Calculated properties

| compound | space group | system | theory | remark | EA [eV] | experiment |
|---|---|---|---|---|---|---|
| B3 zinc monoxide(110) surface | - | 6.5 Å film | PBE0@PBE | - | 4.23 | ZnO (P63mc): electron affinity = 4.2 eV (approximate value) |
| beta-Ge3N4 | P63/m | (0001) surface, 4.7 Å film | HSE06@PBE | - | 5.59 | - |
| rutile MgF2 | P42/mnm | (001) surface, 7.6 Å film | HSE06+D3(BJ) | - | 1.52 | - |
| Ga6TeSe3S2 | Cm, no. 8 | 2D slab, 1 layer | DFT (LDA) | doubtful | 4.07 | - |
| gray tin (elemental tin) | - | (001) surface, 5.0 Å film, hydrogen-capped | revPBE | - | 3.78 | - |
| SnGeS2Se2 | Pm | sheet, 1 layer | PBE+D3(BJ) | doubtful | 5.35 | - |
| cotunnite-type zirconium oxide(001) surface | Pnma, no. 62 | 12.9 Å film | PBE0@PBE | - | 3.23 | ZrO2 (phase not stated): electron affinity = 2.5 eV |
| wurtzite CdO | P63mc | (11-20) surface, 3.6 Å film | DFT (LDA) | - | 4.76 | - |
| α-quartz silicon(IV) oxide(0001) surface | P3221, no. 154 | 9.1 Å film | r2SCAN+D3(BJ) | - | 4.39 | SiO2 (amorphous): electron affinity = 0.9 eV (300 K, approximate) |
| beta-trisilicon tetranitride(0001) surface | - | 5.8 Å film | DFT-PBEsol | - | 3.90 | Si3N4 (amorphous): electron affinity = 2.1 eV |
| SiGe(100) surface | Imm2, no. 44 | 5.9 Å film, hydrogen-capped | HSE06@PBE | - | 2.92 | - |
| Al4BiAs2Sb(11-20) surface | R3m, no. 160 | 8.5 Å film | DFT-PBE | - | 4.03 | - |